Calculations on CoZrF6 (Pmmm) with r2SCAN+U yield a maximum atomic magnetic moment μ_max of 2.66 Bohr magnetons, a μ_0M_s of 0.00 T and a magnetic energy difference ΔE = E_other − E_FM (lowest-energy other order) of -15 meV per magnetic atom.

With r2SCAN+U, we obtain for V5Si2O13 (P1) a cell volume per atom of 10.5 Å^3/atom.

Calculations on CsLi2TlCl4 (P4/mcc) with r2SCAN+rVV10 yield an enthalpy of formation of -1.89 eV per atom.

Calculations on copper monoxide (P6_222) with r2SCAN+rVV10 yield a maximum atomic magnetic moment μ_max of 0.52 Bohr magnetons, a μ_0M_s of 0.00 T and a magnetic energy difference ΔE = E_other − E_FM (lowest-energy other order) of -77 meV per magnetic atom. Experimentally, CuO (C2/c) has an ordered moment of 0.65 μB (for Cu).

With r2SCAN+U, we obtain for Ca3MnO4 (C2/m) a current spin polarization P (maximized over direction) of 0.0 %, a maximum altermagnetic splitting ΔE_max of 0.00 eV and an average altermagnetic spin splitting of 0.000 eV.

Calculations on InIBr2 (C2/m) with HSE yield a theoretical E_gap of 3.20 eV.

Calculations on Tl2SbF5 (Cmcm) with GGA-PBE yield a theoretical lowest direct bandgap of 3.69 eV.

With r²SCAN, we obtain for sodium vanadium oxyphosphate (Cmme) a volumetric mass density of 2.99 g cm⁻³ and a cohesive energy E_c of 5.44 eV per atom.